Calculated properties

Formula	System	Functional	Remark	Result
Si(100)-(2×1):H with one H bonded to each Si of every dimer	band of the antisymmetric stretch of H bonded to two B (the higher in wavenumber of 2 such; one mode per cell) at the reacting site after the step Si-H* + B2H6 → Si-B2H5* + H2, cell area 1.2 nm²	PBEsol	not checked against measurements; the product may have lower forms; rough, from few k-points	per-cell infrared absorption intensity summed over x and y in the surface plane 0.8 km/mol
clean α-Al$_2$O$_3$(0001) surface	band of the torsion of CH3 bonded to Si (mixed with the motion of the slab's own bonds; the higher in wavenumber of 2 such; one mode per cell) at the reacting site after the step SiMe3Cl → SiMe3* + Cl*, cell area 1.4 nm²	PBEsol	not checked against measurements; other bonds also changed, which the equation doesn't show; the product may have lower forms; less sure, as it couples to atoms that were held; rough, from few k-points	per-cell infrared absorption intensity summed over x and y in the surface plane 42 km/mol
Mo(110) (clean)	band of the wag of NH2 bonded to Mo and N (one mode per cell) at the reacting site after the step N2H4 → NHNH2* + H* (N2H4 dissociates at a bond to H), cell area 1.1 nm²	rev-vdW-DF2	not checked against measurements; the product may have lower forms	infrared intensity per cell for polarization perpendicular to the surface 21 km/mol
β-Si3N4(0001) with 6.0 OH and 6.0 NH per nm²	band of the rock of CH3 bonded to N (the 3rd highest in wavenumber of 3 such; 6 modes per cell) at the reacting site after the step O-H* + Hf(NMe2)4 → O-Hf(NMe2)3* + HNMe2, 1.5 nm² cell	PBEsol	not checked against measurements; the product may have lower forms	infrared intensity per cell for polarization perpendicular to the surface 0.4 km/mol
hydroxylated ($\bar{1}$11)-oriented monoclinic HfO$_2$ surface with 2.3 × 10¹⁴ terminal and 2.3 × 10¹⁴ bridging OH per cm²	band of the Hf-O stretch of OH bonded to Hf (one mode per cell) at the reacting site after the step (O)2HfCl2* + H2O → (O)2HfCl(OH)* + HCl (earlier: HfCl4 binds at O-H and loses Cl as HCl, then the grafted group loses Cl as HCl to another O-H), cell area 1.3 nm²	rev-vdW-DF2	not checked against measurements; the product may have lower forms	infrared intensity per cell for polarization perpendicular to the surface 1.4 km/mol
SiO$_2$(101) (α-cristobalite, 4.9 single silanols/nm²)	band of the bend of OH bonded to Si (mixed with the Si-O stretch of OH bonded to Si; the higher in wavenumber of 2 such; one mode per cell) at the reacting site before the step O-HfCl3* + HCOOH → O-HfCl2(O2CH)* + HCl (earlier: HfCl4 binds at O-H and loses Cl as HCl), cell area 1.6 nm²	PBEsol	not checked against measurements; rough, from few k-points	per-cell infrared absorption intensity summed over x and y in the surface plane 93 km/mol
saturated GaN(10$\bar{1}$0) with one Ga–NH$_2$ bond per topmost Ga and one N–H bond per topmost N	band of the bend of NH bonded to three Ga (12 modes per cell), cell area 1.0 nm²	rev-vdW-DF2	not checked against measurements	infrared intensity per cell for polarization perpendicular to the surface 0.6 km/mol
bare surface of amorphous InGaZnO$_4$	band of the symmetric C-H stretch of CH3 bonded to Al (one mode per cell) at the reacting site after the step AlMe2* → AlMe* + Me* (earlier: AlMe3 monomer dissociates at its bond to Me), cell area 1.2 nm²	PBEsol	not checked against measurements; one small patch, and a learned potential made the glass; the product may have lower forms	infrared intensity per cell for polarization perpendicular to the surface 0.5 km/mol
(001) face of germanium (2×1 structure, rest of the surface covered with H)	band of the symmetric B-H stretch of BH2 bonded to two Ge (one mode per cell) at the reacting site after the step B2H6(g) → BH3* + BH3(g) (at the two atoms of one dimer (bare Ge and bare Ge)), cell area 2.6 nm²	PBEsol	not checked against measurements; the product may have lower forms; rough, from few k-points	per-cell infrared absorption intensity summed over x and y in the surface plane 0.5 km/mol
Ir(111) (clean)	band of the bend of IrH bonded to 9 Ir (the higher in wavenumber of 2 such; one mode per cell) at the reacting site after the step Pt(MeCp)Me3 → C9H15Pt* + H* (Pt(MeCp)Me3 dissociates at a C-H bond of the ring's methyl), cell area 1.0 nm²	r²SCAN+rVV10	not checked against measurements; the product may have lower forms	infrared intensity per cell for polarization perpendicular to the surface 0.0 km/mol
4H-SiC(0001), with one OH on each top Si atom	band of the bend of OH bonded to Si (the lower in wavenumber of 2 such; 10 modes per cell) at the reacting site before the step O-H* + HfCl4 → O-HfCl3* + HCl, 1.0 nm² cell	r²SCAN+rVV10	not checked against measurements; an idealized termination	infrared intensity per cell for polarization perpendicular to the surface 5.2 km/mol
Cu(111) (clean)	band of the bend of CH bonded to two C and Ru (the 5th highest in wavenumber of 6 such; 2 modes per cell) at the reacting site after the step RuCp2 → Ru(C5H5)* + C5H5*, cell area 0.9 nm²	rev-vdW-DF2	not checked against measurements; the product may have lower forms	infrared intensity per cell for polarization perpendicular to the surface 0.1 km/mol
saturated AlN(10$\bar{1}$0) with one Al–NH$_2$ bond per topmost Al and one N–H bond per topmost N	band of the Al-N stretch of NH2 bonded to Al (2 modes per cell) at the reacting site before the step N-H* + SiMe3(NMe2) → N-SiMe3* + HNMe2, cell area 0.9 nm²	PBEsol	not checked against measurements; rough, from few k-points	per-cell infrared absorption intensity summed over x and y in the surface plane 40 km/mol
(110) face of zinc-blende ZnS covered with one H$_2$S per outermost zinc atom, with one in three molecules dissociated into SH and H	band of the S-H stretch of hydrogen-bonded SH2 bonded to Zn (the higher in wavenumber of 2 such; one mode per cell) at the reacting site after the step S-H* + SiMe3(NMe2) → S-SiMe3* + HNMe2, cell area 1.2 nm²	PBEsol	not checked against measurements; the product may have lower forms; rough, from few k-points	per-cell infrared absorption intensity summed over x and y in the surface plane 4100 km/mol